1. GaAs grown at 900 °C (anion share 0.66) with Zn at a doping level of 10^19 cm⁻³: our DFT code (r2SCAN) (remark: in holes, at the solubility limit) log10 doping limit (cm⁻³) 20.74
2. Hg knock-out event in GaAs at −2.5% lattice strain: DFT (PBEsol) pair relaxation volume ΔV_rel -10.6 Å^3
3. Y₂Si₃O₃N₄ melilite: r2SCAN meta-GGA net magnetization 0.00 μB per atom
4. LaRh (Fm3̄m), (331)-oriented surface: DFT (PBE) E_surf 0.67 J/m^2
5. Ta₂N₃F (C2/m): r2SCAN, of the electrons alone index of refraction (n) 2.610, birefringence Δn 0.720
6. Dy2NiSi2 (Immm): r2SCAN meta-GGA (remark: 4f moments left out) net magnetization 0.11 μB per atom
7. Pb₂BiF₇ (Imm2): r2SCAN meta-GGA E_form -2.53 eV per atom
8. HfO2: polar orthorhombic HfO2 with 1 N, 1 Ti and 1 H added, and 1 Hf and 2 O removed, in charge state +2, structure 31963b: our DFT code (PBEsol) energy change from the start -0.54 eV
9. ZnTe with 10% CdTe, doped with 10^16.7 cm⁻³ Cu and 10^17.4 cm⁻³ O, grown at 700 °C with anion share 0: VASP (PBEsol) base-10 logarithm of the hole concentration per cm³ 16.98, acceptor ionisation energy 0.0621 eV, log10 of the compensating charge concentration in cm⁻³ 12.74, common logarithm of the solubility per cubic centimeter 17.80, thermodynamic supersaturation 0.667 eV
10. RbBa2Pt (P3m1): r2SCAN+rVV10 net magnetization 0.00 μB per atom
11. CeOSe (P4/nmm): DFT (PBEsol) f-electron excitation energy to the unoccupied bands in the Hubbard-I approximation 0.3 eV
12. AcAlN₂ (P3₁21): r2SCAN+rVV10 volume 15.6 Å³/atom
13. ThHf₂Bi (Cmcm), (131)-oriented surface: r2SCAN meta-GGA E_surf 1.36 J/m^2
14. Tl₂HfS₃ (P2₁/m): r2SCAN+rVV10 E_form -1.17 eV per atom
15. NC–Si–NH–Si–H dimers: r2SCAN ΔSCF with a full core hole N 1s core-level shift -0.80 eV, shift in 2p binding energy of the Si atom on the left 1.33 eV
16. NaLiPtSb (F4̄3m): r2SCAN+rVV10 E_form -0.51 eV per atom